DFT-r2SCAN run on Nb4V2C3 in #157 finished: average volume per atom = 13 Å^3/atom
DFT-r2SCAN run on AuCu3Sn4 in P-3m1, neutral Cu-on-Au antisite, 48-atom cell, from the pure elements finished: defect formation enthalpy ΔH_f = 0.5 eV
DFT-PBEsol run on ZrNi4Cu in #216, neutral Zr-on-Cu antisite (Zr_Cu), 24-atom host supercell, chemical potentials taken from the elemental phases finished: defect formation enthalpy ΔH_f = -0.5 eV
DFT-HSE06 run on LaTi3O7 in #11, S incorporated on the O sublattice (S_O) (site 5 of 7), on 1 of 28 sublattice sites (remark: doubtful: the average over energy may be far from the value at the Fermi level itself, and can even change the other way) finished: near-Fermi-level density of states (DOS, window half-width ≈ 0.4 eV) = 0.030 states/eV per atom
DFT (LDA) run on Ag4Al in #87 (remark: doubtful: it includes the strain energy of another functional's geometry) finished: ΔH_f = -0.1 eV per atom
DFT-PBEsol run on NbW in P4/nmm, (001) surface, 19.4 Å film finished: surface energy per unit area = 3.2 J/m^2
DFT-HSE06 run on CrNiP in P-62m, neutral P vacancy (3-fold site), 27-atom cell finished: near-Fermi-level density of states (DOS, window half-width ≈ 0.4 eV) = 0.280 states/eV per atom, spin polarisation near the Fermi level = 27.50 %, total spin magnetic moment of the cell = 28.55 Bohr magnetons, highest spin moment of any atom = 3.289 Bohr magnetons
r2SCAN+D3(BJ) run on W2S3Te in C2/m, sheet, 1 layer finished: effective mass of electrons = 0.42 mₑ
DFT-HSE06 run on GeSb2Te4 (GST124) in #160, In incorporated on the Sb sublattice (In_Sb) (site 2 of 2), on 1 of 8 sublattice sites finished: calculated width of the largest electronic gap close to E_F = 0.402 eV, calculated ε(lowest unoccupied) − ε(highest occupied) = 0.402 eV
DFT-PBEsol run on CsNaCuP in P21/m finished: bulk modulus = 21 GPa
PET-OMat-S (machine-learned potential) run on CdPd3O4 in #223, neutral Cd vacancy (V_Cd), 32-atom host supercell, chemical potentials taken from the elemental phases finished: defect formation enthalpy ΔH_f = 1.1 eV
HSEsol run on Mg2AgAlSe4 in #121 finished: calculated lowest direct band-gap energy E_dir = 2.794 eV